Relaxed structures from a DFT study of Sb on Si's site near the interface of Si4O5N2 on Si(001)

They can include metastable forms and reference structures, such as a clean host or a free molecule. Learned potentials proposed many of the starting structures, and made any amorphous part.

A periodic cell (H12N44O108SbSi307, charge -1), relaxed in HSE06:
472
Lattice="11.5491 11.5491 0 -11.5491 11.5491 0 -0.5436 -0.5228 28.8671" pbc="T T T"
O -0.67 7.363 0.178
O -0.643 18.803 0.165
O -11.064 11.183 0.27
O 3.3 11.307 0.34
O 0.393 11.356 0.331
O -8.211 11.283 0.366
Si 10.401 11.239 0.535
Si -1.248 11.42 0.52
O 5.124 6.037 0.608
Si 4.944 11.269 0.635
Si -2.273 15.352 0.56
O 5.198 17.59 0.628
Si 2.069 3.572 0.713
Si -6.949 7.539 0.696
Si 4.568 7.555 0.675
Si -6.575 11.245 0.656
Si 2.217 15.121 0.674
O -1.836 2.701 0.836
Si -6.495 14.834 0.82
Si 5.224 14.859 0.802
Si -2.111 7.479 1.022
Si -2.082 18.936 1.013
Si -3.119 3.734 1.09
Si 2.271 7.583 1.058
Si 1.848 11.351 1.141
Si 2.299 19.124 1.066
Si -9.666 11.301 1.152
O 5.571 8.085 1.842
Si -1.978 13.331 1.825
O -5.97 8.085 1.875
Si 9.75 13.03 1.95
Si -2 9.596 1.989
Si -6.122 16.777 2.04
Si -1.977 21.036 1.993
Si 1.784 5.534 2.088
Si -6.068 13.025 2.139
Si 5.492 13.028 2.115
Si 5.518 16.781 2.064
Si 1.821 17.065 2.066
Si 1.861 13.379 2.244
Si -2.164 17.012 2.23
Si -2.198 5.574 2.263
Si -5.993 9.669 2.329
Si 5.555 9.674 2.292
Si -9.688 13.338 2.267
Si 1.82 9.427 2.404
Si 1.85 20.948 2.441
Si 7.621 13.403 3.113
Si -3.964 13.288 3.264
Si -3.921 9.671 3.432
Si 7.631 9.684 3.41
Si -0.179 13.404 3.416
Si -4.169 17.145 3.406
Si -0.139 17.088 3.441
Si -0.101 1.768 3.538
Si -0.171 5.555 3.453
Si 3.643 5.569 3.542
Si -4.153 5.681 3.489
Si -0.209 9.445 3.534
Si 3.681 17.102 3.53
Si 3.721 13.265 3.63
Si -0.189 20.969 3.552
Si 3.705 9.568 3.747
Si -7.833 13.249 3.655
Si -7.83 9.552 3.787
Si 7.503 7.619 4.695
Si -4.051 15.206 4.742
Si 7.509 15.222 4.728
Si -0.196 7.489 4.838
Si -4.06 7.651 4.771
Si -0.175 11.444 4.79
Si -3.965 11.51 4.836
Si 7.597 11.579 4.77
Si -0.183 19.018 4.838
Si -0.168 3.69 4.883
Si 3.705 7.522 4.895
Si -7.847 15.225 4.927
Si -0.161 15.238 4.873
Si 3.719 15.223 4.926
Si 3.719 19.047 4.909
Si -0.154 22.928 4.871
Si -7.89 11.437 5.089
Si 3.668 11.448 5.062
Si -2.144 19.075 6.14
Si -2.139 3.694 6.171
Si -2.137 7.54 6.167
Si 1.739 7.537 6.201
Si -5.909 7.567 6.237
Si 5.654 7.56 6.19
Si -5.878 11.428 6.25
Si 5.697 11.424 6.207
Si 9.456 11.431 6.194
Si -2.063 11.451 6.198
Si -5.902 15.22 6.225
Si -2.13 15.248 6.167
Si 1.763 15.223 6.242
Si 5.668 15.22 6.22
Si 1.748 19.066 6.206
Si 1.751 3.683 6.251
Si -9.851 11.401 6.309
Si 1.685 11.433 6.252
Si -2.121 5.623 7.549
Si -2.096 9.488 7.523
Si 1.719 9.479 7.542
Si 5.629 9.49 7.55
Si 9.444 9.475 7.513
Si -2.125 17.176 7.544
Si 1.729 1.777 7.626
Si -5.892 5.617 7.568
Si 1.756 5.629 7.589
Si -5.929 9.491 7.589
Si -5.919 13.32 7.609
Si -2.088 13.344 7.578
Si 1.735 13.323 7.617
Si 5.637 13.308 7.588
Si 9.458 13.331 7.572
Si -5.895 17.178 7.555
Si 1.758 17.163 7.59
Si 1.728 20.996 7.573
Si -0.187 5.633 8.93
Si 3.707 5.635 8.921
Si -7.891 9.49 8.905
Si -3.999 9.491 8.925
Si -0.181 9.493 8.909
Si 3.662 9.497 8.869
Si 7.543 9.484 8.913
Si -7.866 13.303 8.932
Si 3.693 13.297 8.918
Si 7.542 13.302 8.943
Si -0.188 17.178 8.927
Si 3.709 17.176 8.928
Si -0.192 21.028 8.908
Si -0.185 1.777 8.962
Si -4.005 5.625 8.957
Si -4.005 13.307 8.95
Si -0.176 13.329 8.959
Si -4.01 17.177 8.95
Si -0.172 -0.164 10.312
Si -4.018 3.674 10.275
Si -0.168 3.695 10.294
Si -7.878 7.587 10.27
Si -4.008 7.578 10.285
Si -0.167 7.59 10.271
Si 3.666 7.6 10.254
Si 7.535 7.58 10.281
Si -7.889 11.384 10.298
Si -4.018 11.391 10.329
Si -0.167 11.391 10.316
Si 3.669 11.38 10.283
Si 7.531 11.385 10.32
Si -7.859 15.228 10.264
Si -4.021 15.231 10.276
Si -0.167 15.244 10.293
Si 3.693 15.218 10.262
Si -0.17 19.133 10.275
Si -2.105 3.643 11.614
Si 1.775 3.66 11.634
Si -2.078 7.608 11.628
Si 1.752 7.562 11.65
Si -5.955 7.656 11.614
Si 5.587 7.661 11.607
Si -5.944 15.233 11.625
Si -2.105 15.192 11.612
Si 1.779 15.206 11.631
Si 5.608 15.227 11.624
Si -2.083 19.155 11.626
Si -9.787 11.38 11.691
Si -5.978 11.389 11.666
Si -2.086 11.395 11.685
Si 1.771 11.379 11.684
Si 5.573 11.386 11.66
Si 9.46 11.393 11.681
Si 1.75 19.107 11.655
Si -2.059 5.614 12.835
Si -6 5.687 12.839
Si 5.541 5.694 12.837
Si -2.063 17.161 12.832
Si 1.76 5.59 12.956
Si -5.98 13.31 13.013
Si 5.571 13.305 13.012
Si 1.762 17.134 12.957
Si -2.101 1.761 13.051
Si 1.747 1.758 13.057
Si -9.746 9.461 13.078
Si -5.927 9.522 13.111
Si -2.096 9.494 13.075
Si 1.805 9.462 13.075
Si 5.62 9.523 13.108
Si 9.451 9.493 13.072
Si -2.101 13.312 13.051
Si 1.752 13.305 13.053
Si -4.024 5.773 14.029
Si -4.03 17.322 14.024
Si -0.207 5.44 14.242
Si -0.21 16.984 14.237
Si 3.699 5.672 14.297
Si 3.705 17.216 14.293
Si -0.184 1.712 14.435
Si -0.148 9.419 14.395
Si -4.064 13.275 14.374
Si -0.179 13.259 14.43
Si 7.486 13.275 14.375
Si -7.871 13.364 14.426
Si 3.679 13.359 14.426
Si -0.151 20.967 14.395
Si -7.833 9.457 14.519
Si 3.715 9.457 14.519
Si -3.989 9.625 14.513
Si 7.559 9.624 14.51
Si -4.215 3.862 15.275
Si -4.222 15.411 15.271
Si -0.121 7.361 15.525
Si -0.124 18.906 15.518
Si -4.012 7.54 15.576
Si -4.016 19.088 15.571
Si 3.605 3.81 15.733
Si 3.61 15.354 15.731
Si -0.267 3.617 15.826
Si -11.738 11.316 15.801
Si -0.187 11.317 15.799
Si 3.731 11.448 15.805
Si -7.813 11.452 15.802
Si -0.269 15.162 15.82
Si -7.802 7.463 15.852
Si 3.741 7.467 15.859
Si -3.931 11.54 16.052
Si 7.617 11.536 16.051
Si -2.484 3.861 16.744
Si -2.489 15.404 16.737
Si -2.061 7.074 16.768
Si -5.932 15.995 16.777
Si 5.621 15.994 16.778
Si -2.066 18.616 16.758
Si -5.761 6.794 16.934
Si 5.785 6.795 16.932
Si 1.695 6.871 16.914
Si 1.699 18.407 16.893
Si 1.744 11.743 17.006
Si -9.802 11.756 16.995
H 1.727 13.243 17
H -9.823 13.255 16.977
Si 1.7 15.913 17.042
Si 1.699 4.37 17.053
Si -5.978 11.516 17.306
Si 5.569 11.511 17.304
N -2.26 5.425 17.418
N -2.265 16.967 17.408
Si -1.873 11.515 17.465
Si 9.672 11.505 17.468
O -3.255 2.751 17.76
O -3.264 14.301 17.757
O 1.393 7.827 18.222
O -6.195 10.12 18.201
O 5.35 10.12 18.205
O 1.403 19.356 18.204
O -5.519 15.501 18.323
O 6.036 15.498 18.323
N -1.79 7.637 18.402
O -2.076 10.234 18.438
O 9.453 10.22 18.433
N -5.913 12.899 18.421
N 5.633 12.899 18.413
N -1.801 19.176 18.392
O -1.318 1.086 18.549
O 1.975 3.713 18.541
O -5.257 6.977 18.491
O 6.289 6.978 18.488
O -1.316 12.666 18.528
O 1.971 15.266 18.534
Si -4.662 14.15 18.591
Si 6.891 14.145 18.586
Si -1.866 17.557 18.941
Si -1.859 6.017 18.951
Si -9.708 11.504 19.324
Si 1.835 11.504 19.341
Si -2.166 8.944 19.406
Si -2.175 20.479 19.399
O -0.434 5.459 19.477
Si -7.127 9.947 19.543
Si 4.419 9.95 19.549
O -0.438 17.002 19.462
O -8.126 8.666 19.556
O 3.413 8.674 19.567
N -7.997 11.449 19.6
N 3.548 11.453 19.6
Si 1.808 8.372 19.677
Si 1.817 19.913 19.653
Si -7.022 12.874 19.785
Si 4.524 12.877 19.776
N 1.037 1.487 19.932
Si -4.415 7.08 19.875
N 1.036 13.044 19.933
Si -4.421 18.62 19.875
Si -0.683 1.295 20.047
Si 1.908 3.043 20.02
N -3.754 8.683 20
N 7.792 8.671 20.009
N -10.367 9.982 19.971
N 1.182 9.992 20.024
Si -0.688 12.87 20.029
Si 1.91 14.598 20.014
N -3.072 5.947 20.129
O -4.16 13.875 20.094
O 7.389 13.86 20.088
N -3.078 17.485 20.121
N -8.082 14.071 20.565
N 3.47 14.081 20.555
O 1.349 7.11 20.676
O -1.176 9.032 20.739
O 1.347 18.658 20.659
O -1.168 20.558 20.717
Si 0.433 5.714 20.829
O -6.14 9.719 20.801
O 5.406 9.716 20.805
O 7.549 11.25 20.817
O -4.001 11.262 20.803
Si 0.43 17.264 20.812
O -1.425 2.46 20.9
H 6.124 6.847 20.918
H -5.418 6.863 20.921
O -0.939 11.539 20.896
O 10.652 11.517 20.938
O -1.408 14.035 20.904
O 1.305 4.298 20.961
O 1.31 15.854 20.955
Si 7.008 9.746 21.069
Si -4.538 9.758 21.058
Si -0.069 21.698 21.137
Si -0.096 10.193 21.16
Si -4.515 12.747 21.224
Si 7.024 12.737 21.219
N -6.194 12.717 21.332
N 5.347 12.711 21.32
Si -2.545 5.666 21.737
Si -2.551 17.209 21.728
N -0.813 5.901 22.042
N -0.816 17.438 22.028
H -8.654 12.058 22.072
H 2.881 12.086 22.072
Si -7.684 13.156 22.066
Si 3.867 13.168 22.059
O -2.92 4.165 22.199
O -2.927 15.712 22.202
Si -2.328 2.668 22.255
Si -2.308 14.228 22.263
O -3.571 13.217 22.446
O 7.945 13.225 22.447
O -3.477 6.706 22.561
O -4.234 9.286 22.588
O 7.301 9.268 22.6
O -10.897 10.218 22.593
O 0.559 10.37 22.641
O -3.48 18.247 22.554
Si -4.335 7.842 23.315
Si 7.208 7.821 23.325
O 5.622 7.441 23.379
O -5.924 7.475 23.364
O -1.44 2.432 23.564
O -7.614 13.582 23.636
O 3.96 13.597 23.628
O -1.407 14.018 23.578
Si -0.609 6.177 23.739
H 1.208 16.273 23.737
Si -0.623 17.717 23.723
H 1.111 4.624 23.817
O -0.757 7.751 24.134
Si -10.517 10.808 24.082
Si 1.013 10.908 24.132
O -0.783 19.294 24.091
N 0.826 5.455 24.316
O -8.332 8.108 24.346
O 3.227 8.114 24.344
O 2.512 11.511 24.346
N 0.82 17.009 24.31
O -0.028 0.419 24.369
H -4.456 4.406 24.355
O -9.055 11.48 24.359
H -4.512 15.93 24.367
O -1.947 17.09 24.444
O -1.942 5.556 24.45
O 0.037 12.111 24.566
Si -6.848 7.546 24.691
Si 4.701 7.535 24.707
Si -0.992 1.595 24.87
N -3.736 7.791 24.918
Si -7.992 12.59 24.913
Si 3.595 12.597 24.903
Si -1.058 13.226 24.939
N -3.74 19.307 24.927
N 0.88 9.518 25.108
N 0.878 21.009 25.117
N -4.443 4.994 25.175
N -4.472 16.51 25.192
Si -3.182 6.14 25.322
Si -3.196 17.645 25.322
O -6.955 6.059 25.355
O 4.59 6.059 25.4
Si -0.646 8.813 25.36
O -1.776 9.962 25.413
O -6.668 11.817 25.435
O 4.919 11.813 25.407
Si -0.646 20.294 25.366
Si 2.184 8.515 25.54
O 9.783 9.892 25.485
Si -9.361 8.482 25.563
O -2.331 12.499 25.627
O 9.317 12.46 25.684
O -0.227 2.634 25.823
N -6.188 8.645 25.837
N 5.374 8.647 25.837
Si 1.283 5.558 25.983
Si -4.508 8.869 26.044
N -4.29 10.591 26.038
O -0.486 14.309 25.98
Si 1.316 17.082 25.962
Si 7.056 8.852 26.054
N 7.292 10.576 26.064
O -8.535 13.519 26.116
O 3.051 13.506 26.122
Si -5.828 5.185 26.156
O 1.763 7.095 26.185
Si -5.846 16.71 26.196
O 1.803 18.6 26.216
Si -2.656 11.044 26.26
Si 8.933 11.011 26.312
O 2.418 4.49 26.406
O 2.443 16.001 26.368
O -8.608 9.35 26.685
O 2.946 9.381 26.659
Si -5.647 11.486 26.67
Si 5.93 11.49 26.658
O -0.648 19.445 26.735
O -0.683 8.062 26.783
N -6.511 15.252 26.826
N 5.075 15.263 26.753
N -2.679 6.233 26.944
N -2.691 17.72 26.939
N -0.065 5.363 27.007
Si -8.216 14.855 27.015
Si 3.396 14.85 27
N -0.024 16.785 27.007
Si -7.108 9.105 27.201
Si 4.44 9.124 27.187
O -5.124 12.875 27.318
O 6.468 12.893 27.263
Sb -1.03 3.569 27.353
O -5.267 6.083 27.396
Si -1.096 6.641 27.438
Si -0.422 15.146 27.356
O -5.262 17.586 27.442
Si -1.101 18.048 27.429
O -4.11 8.419 27.556
O 7.448 8.382 27.565
O -2.321 11.017 27.85
N -6.457 10.544 27.898
N 5.086 10.566 27.884
O 9.258 10.954 27.902
Si 6.081 14.364 27.871
Si -3.942 6.834 27.954
Si -5.558 14.314 27.966
Si -3.927 18.348 27.956
O 4.356 7.918 28.243
O -1.76 15.08 28.227
O -7.169 7.909 28.267
O 0.668 14.411 28.278
O -4.108 3.565 28.363
O 0.357 2.847 28.497
H 1.208 7.274 28.564
O -4.213 14.968 28.585
H 1.222 18.839 28.582
N -8.507 14.537 28.715
N 3.192 14.564 28.714
